Ce2O2S (P-3m1): calculated and measured properties

Lattice constant c
- calculated, PBEsol: 6.685 Å
- calculated, PBE: 6.805 Å
- experiment: 6.872 Å (A-type rare earth oxide)

Density
- calculated, r2SCAN+rVV10: 6.08 g/cm³
- calculated, PBEsol: 6.48 g/cm³
- calculated, PBE: 6.205 g/cm³
- calculated, r2SCAN: 6.01 g/cm³
- experiment: 5990 kg/m³, or 5.99 g/cm³
- experiment: 6 g/cm³ (hexagonal, 298 K)
- experiment: 6.01 g/cm³ (X-ray)

Lattice constant a
- calculated, PBE: 3.954 Å
- calculated, PBEsol: 3.902 Å
- experiment: 4.004 Å (A-type rare earth oxide)

Formation energy
- calculated, r2SCAN+rVV10: -3.4 eV/atom
- calculated, r2SCAN: -3.386 eV/atom
- calculated, MACE-MPA-0 (machine-learned potential): -3.158 eV/atom
- calculated, PBEsol: -3.083 eV/atom
- calculated, HSE06: -3.577 eV/atom
- calculated, SOGGA: -3.016 eV/atom
- experiment: -1696.6 kJ/mol, or -3.5168 eV/atom (formation enthalpy, hexagonal, 298 K)
- experiment: -430 kcal/mol, or -3.73 eV/atom (formation enthalpy, 298 K)